First-principles data

crystal, space group, case, functional, remark, result
rutile GeO2, P42/mnm, "Y on Ge's site, charge +1, spin 1, about C2v symmetry, nucleus: O with 3 Ge at 1.88 to 1.92 Å, 2.59 Å from the atom with the most spin, mean of 4 alike", hybrid DFT (HSE06), -, ¹⁷O hyperfine coupling (Axx + Ayy + Azz)/3 -3.47 MHz; ¹⁷O anisotropic HFCC A_aniso (A∥ = A_iso + 2A_aniso) -3.73 MHz; ¹⁷O quadrupole coupling constant 7.71 MHz; ηQ 0.13; local spin population from Voronoi analysis 0.039 electrons; integrated s spin density inside the atomic PAW sphere 0.001 electrons
the aqueous cleavage of the Si-C bond of Si(OH)F2-CH3 (a cluster model of a low-k organosilicate) by F⁻ with NH4⁺, -, "3 further explicit waters, etchant at 1 mol/L, its parts already together, associative path", DLPNO-CCSD(T)/CBS//B3LYP-D4 plus ωB97M-V/SMD solvation, this method missed its lab check, "relative Gibbs energy of intermediate 3 (adduct, 25 °C, separated reactants = 0) 60.1 kJ mol⁻¹; Gibbs energy of the fourth transition state relative to the separated reactants (Si-C breaks and H transfer, 25 °C) 160.5 kJ/mol; ΔG of the product complex vs. separated reactants (25 °C) -95.8 kJ mol⁻¹"
amorphous Ga-Zn oxide (Ga:Zn = 1:5), -, "O atom (neighbours Ga at 1.77 Å (which has 3 O), Zn at 1.96 Å (4 O), Zn at 2.02 Å (4 O); 1.86 Å from the defect) at an O vacancy (charge +2; the missing O was bonded to 1 Ga and 2 Zn; nearest metals Zn at 2.0 Å, Ga at 2.0 Å, Zn at 2.5 Å, Zn at 3.2 Å and Ga at 3.2 Å)", r²SCAN with half a core hole, such values missed their lab check; a learned potential made the glass, defect-induced shift of the same atom's O K-edge onset -1.02 eV; O K-edge XAS spectral centroid relative to that of the same atom in the absence of the defect 0.08 eV
interstitial C at the Σ7 (321)[-111] symmetric tilt grain boundary in bcc W, -, "uniaxial tensile strain along the GB normal at 0 K with fixed transverse dimensions, one carbon atom per 0.38 nm² of GB, bicrystal of 60 sites, 5.5 Å wide at its narrowest, 13 Å between GBs", RPBE, "not checked against measurements; a rearranged structure's, as it gave way in part first, so it may depend much on the loading steps; usually a few % past an instability", theoretical tensile strength (peak normal stress) 26.8 GPa